rVV10 predicts that orthorhombic FeCoSi [Pnma] has a magnetic moment per atom of 0.73 Bohr magnetons per atom. PET-MAD-S 1.6 (machine-learned potential) gives trigonal CsRbAgCuTe2 [P3m1] (periodic 1/1 multilayer) an elastic Debye temperature θD of 179.8 K. As measured, ScAl2 (Fd-3m) has a formation enthalpy of -141.6 kJ/mol (reaction calorimetry). SevenNet-0 (machine-learned potential) gives C15 ScAl2 a formation energy per atom of -0.52 eV atom⁻¹. GGA-PBEsol gives cubic Cr3Sn [Pm-3n] a formation energy per atom of 0.22 eV atom⁻¹. optB88-vdW gives monoclinic PdCuTe4 [P2/m] a DOS within ~0.4 eV of EF of 0.531 states/eV per atom. HSE06 predicts that RbK2Cu3P2 [R-3m] has a mh* (harmonic average over directions) of 0.895 m_e. PET-MAD-S 1.6 (machine-learned potential) predicts that Ta3Nb3Te2 [R-3] (2 + 2 superlattice) has a Voigt–Reuss–Hill shear modulus of 90.50 GPa, a Young's modulus (Voigt–Reuss–Hill average) of 230.0 GPa, a Poisson's ratio (Hill) of 0.271, a polycrystalline P-wave velocity of 4.844 km/s, a polycrystalline shear wave velocity of 2.716 km/s and an elastic Debye temperature θD of 342.0 K. GGA-PBEsol gives VAg2 [C2/m] an atomic volume of 15.9 Å^3/atom. BLYP gives tetragonal BaLu2O2 [I4/mmm] (remark: doubtful: it includes the strain energy of another functional's geometry) a formation energy per atom of -2.39 eV atom⁻¹. r²SCAN+D3(BJ) predicts that a 2D slab of Po3Bi2 has a conduction band minimum below the vacuum level of 4.34 eV. rVV10 gives trigonal Lu2H2ClI3 [P3m1] (remark: doubtful) an average electron effective mass of 0.81 m_e. GGA-PBEsol gives A15 V3Pt a DOS within ~0.4 eV of EF of 1.226 states/eV per atom. EAM (force field) gives orthorhombic ordered TaMo1.5W1.5 [Pmmn] (periodic 2/2 multilayer) a bulk modulus of 259 GPa. TM predicts that tetragonal SrRhO [P42/mmc] (remark: doubtful: it includes the strain energy of another functional's geometry) has a formation energy per atom of -1.20 eV atom⁻¹. r²SCAN predicts that tetragonal V5Pd [P4/mmm] has an atomic volume of 13.6 Å^3/atom. HSE06 gives tetragonal ordered Sr0.5Ca0.5TiO3 [P4/mmm] (periodic 2/2 multilayer) a calculated band gap of 3.34 eV.